1. Ag2CdSiS2Se2 [Fmm2]: HSE06 cell volume per atom 24.1 A^3/atom
2. AlVO4 (aluminium vanadate) [F-43m]: PBEsol+U cell volume per atom 21.1 A^3/atom
3. ordered Sr0.75Ca0.25Te [Cmmm]: HSE06 cell volume per atom 36.2 A^3/atom
4. ordered Mg0.25Hg0.5Zn0.25Te [I-42m]: LDA cell volume per atom 31.9 A^3/atom
5. Al3BP4 [Amm2]: PET-MAD-S 1.6 (machine-learned potential) cell volume per atom 18.3 A^3/atom
6. tetragonal manganese mononitride, -1.5% uniaxial deformation along [110]: HSE06 cell volume per atom 9.4 A^3/atom
7. Ga4NP2As [Pmm2]: PBEsol cell volume per atom 18.2 A^3/atom
8. Ba2BO3Br [P-3m1]: PBEsol cell volume per atom 20.3 A^3/atom
9. Zr2AgZn [P4/mmm]: HSE06 cell volume per atom 19.3 A^3/atom
10. CsVAs2 [Fd-3m]: HSE06 cell volume per atom 35.7 A^3/atom
11. francium iridium fluoride (FrIrF6) [R-3]: HSE06 cell volume per atom 20.6 A^3/atom
12. gold rhodium sulfide (AuRhS2) [R-3m]: optB88-vdW cell volume per atom 19.5 A^3/atom
13. InAl4P3As2 [Imm2], -3.6% biaxial strain in the (001) plane: PBEsol cell volume per atom 21.5 A^3/atom
14. calcium magnesium selenide (CaMg2Se3) [Immm]: SG4 cell volume per atom 21.9 A^3/atom
15. intermetallic TiMnIrSn [F-43m]: mBEEF cell volume per atom 14.6 A^3/atom
16. HfPtNiSi2 [I-4m2]: vdW-DF-C09 cell volume per atom 14.6 A^3/atom